DFT results

Q: What does r²SCAN give for a Ga atom (bonded to 4 O; 3.64 Å from the defect) at interstitial H (charge -1; as H on metal; nearest metals Ga at 1.6 Å, Zn at 2.9 Å, Zn at 3.1 Å, Ga at 3.2 Å and Zn at 3.4 Å) in Ga-Zn-O in the amorphous phase (Ga:Zn at. ratio 1:2) (remark: not checked against measurements; a learned potential made the glass; usually not the lowest form at this charge; without the cell's charged background, about 0.2 eV higher per unit of positive charge; with the core hole its sign may differ)?
A: The initial-state gallium 1s core-electron binding energy minus its mean value in the film without defects is 0.17 eV and the initial-state contribution to the Ga 1s binding energy shift, referenced to the same atom with no defect present is -0.17 eV.

Q: What does r²SCAN give for a Ga atom (bonded to 5 O; 2.91 Å from the defect) at an O vacancy holding one H (charge -1; as H on metal; the missing O was bonded to 3 Ga; nearest metals Ga at 2.0 Å, Ga at 2.0 Å, Ga at 2.6 Å, Ga at 2.7 Å and Ga at 3.0 Å) in Ga₂O₃ in the amorphous state (remark: not checked against measurements; a learned potential made the glass; metals trap two of the electrons; without the cell's charged background, about 0.2 eV higher per unit of positive charge; with the core hole its sign may differ)?
A: The initial-state gallium 1s core-electron binding energy minus its mean value in the film without defects is -0.10 eV and the initial-state contribution to the Ga 1s binding energy shift, referenced to the same atom with no defect present is -0.06 eV.